Simulation summary

- Sc3GeB (space group Pm-3m): r²SCAN magnetic moment per atom 0.00 μB/atom